[HSE06] diamond cubic Si (Fd-3m), interstitial Ca, charge +1, spin 1/2, about C3v symmetry, nucleus: Si with 4 Si at 2.35 to 2.36 Å, 4.56 Å from the atom with the most spin, mean of 3 alike (remark: probably depends on the cell's size): net spin on the atom (in its Voronoi cell) = 0.006 electrons, net s spin on the atom (in its PAW sphere) = 0.003 electrons
[PBEsol on HSE06 geometries] 4H-carborundum (P63mc), carbon–phosphorus defect pair (C_{i}–P_{Si}), 4H polytype, charge 0, spin 1/2, on the hexagonal site of Si, about Cs symmetry, nucleus: P with 4 C at 1.67 to 1.82 Å, part of the defect, 1.67 Å from the atom with the most spin: net spin on the atom (in its Voronoi cell) = 0.039 electrons